GGA-PBEsol run on IrIn₂ (C2/m), (001)-plane biaxial strain: +1.5% finished: electronic density of states near the Fermi level (within about 0.2 eV) = 0.457 states/eV per atom, strain energy per atom = 3.901 meV atom⁻¹, average in-plane normal stress (+ tensile, − compressive) = 1.897 GPa
GGA-PBEsol run on MgCdZn₄Se₆ (Pmm2) (remark: doubtful) finished: static relative permittivity = 10.0
SOGGA run on titanium monosilicide (Cmcm) finished: electronic density of states near the Fermi level (within about 0.2 eV) = 0.374 states/eV per atom, mean carrier speed at the Fermi energy = 3.438 10⁵ m/s
LDA+SOC run on ZrGaZn₂ (I4/mmm), constrained to the ZrGaAl₂ lattice finished: electronic density of states near the Fermi level (within about 0.2 eV) = 0.751 states/eV per atom, mean carrier speed at the Fermi energy = 4.467 10⁵ m/s